r²SCAN predicts that a substitutional Mo impurity at the Zr site in orthorhombic lead zirconate has a nearest-neighbour Mo–O distance, charge state -1 of 2.10 Å and an off-center displacement of Mo (charge state -1) of 0.05 Å.